Sn2Si3 (Imma) (in the Ge2Si3 lattice) was studied in LAK, where its density of states within about 0.2 eV of the Fermi level equals 0.030 states/eV per atom.
Within r2SCAN+rVV10, MoTaSe4 (C2/m) is found to have a density of states within about 0.2 eV of the Fermi level of 0.513 states/eV per atom.
Within WC, Hf2AlO (P63/mmc) is found to have a density of states within about 0.2 eV of the Fermi level of 0.539 states/eV per atom, a shear modulus (Hill average) of 88.82 GPa, a Young's modulus (Hill average) of 224.6 GPa, an elastic constant C11 of 272.6 GPa, an elastic constant C12 of 79.85 GPa and an elastic constant C13 of 122.3 GPa.
Within PBEsol+D3, gold(II) sulfate (I-4) (remark: doubtful: a missing or small moment may come from starting with too little spin, or none) is found to have a density of states within about 0.2 eV of the Fermi level of 0.669 states/eV per atom.
Within r2SCAN+SOC, Ti4MoGeSi2 (Imm2) (-1.2% (001) biaxial strain) is found to have a density of states within about 0.2 eV of the Fermi level of 0.590 states/eV per atom.
Within vdW-DF2, Re5Ag3 (Cmm2) (in the Nb5Ag3 lattice) is found to have a density of states within about 0.2 eV of the Fermi level of 1.027 states/eV per atom.
TiCo7 (Fm-3m) was studied in r2SCAN-L (remark: doubtful), where its density of states within about 0.2 eV of the Fermi level equals 0.968 states/eV per atom, its spin polarisation near the Fermi level equals -64.95 % and its largest spin moment on one atom equals 1.912 μB.
Pd7Al (Fm-3m) was studied in rev-vdW-DF2, where its density of states within about 0.2 eV of the Fermi level equals 1.367 states/eV per atom.
Within hybrid DFT (HSE06), CrPt4NiP (P4/mmm) is found to have a density of states within about 0.2 eV of the Fermi level of 0.366 states/eV per atom, a spin polarisation near the Fermi level of 31.20 % and a largest spin moment on one atom of 3.365 μB.
GdYP2 (R-3m) ((0001) plane strained biaxially by +2.4%, remaining dimensions unchanged) was studied in DFT (r2SCAN), where its density of states within about 0.2 eV of the Fermi level equals 0.069 states/eV per atom, its spin polarisation near the Fermi level equals 39.37 % and its largest spin moment on one atom equals 6.792 μB.
Within DFT (PBEsol), Fe5Sn (P4/mmm) is found to have a density of states within about 0.2 eV of the Fermi level of 1.034 states/eV per atom, a spin polarisation near the Fermi level of -7.50 %, a shear modulus (Hill average) of 64.27 GPa, a Young's modulus (Hill average) of 168.1 GPa, an elastic constant C11 of 184.9 GPa and an elastic constant C12 of 90.05 GPa.
K2ZrTaO6 (Fm-3m) ((001) plane strained biaxially by +2.25%, remaining dimensions unchanged) was studied in DFT (PBEsol), where its density of states within about 0.2 eV of the Fermi level equals 0.542 states/eV per atom, its energy relative to the unstrained cell equals 16.42 meV/atom and its mean in-plane stress, positive in tension equals 8.470 GPa.
Within DFT (LDA), Y2Al3Si2 (C2/m) is found to have a density of states within about 0.2 eV of the Fermi level of 0.301 states/eV per atom.
Ba2Pt3CuSn4 (P-4m2) (uniaxial strain ε = +4.5% along [001]) was studied in DFT (r2SCAN), where its density of states within about 0.2 eV of the Fermi level equals 0.503 states/eV per atom and its uniaxial stress, positive in tension equals 3.032 GPa.
Within SCAN+rVV10, TaFe6Ga (P4/mmm) is found to have a density of states within about 0.2 eV of the Fermi level of 0.399 states/eV per atom, a spin polarisation near the Fermi level of -57.30 % and a largest spin moment on one atom of 2.338 μB.
Within OFR2, InB4P2As3 (Imm2) is found to have a density of states within about 0.2 eV of the Fermi level of 0.100 states/eV per atom.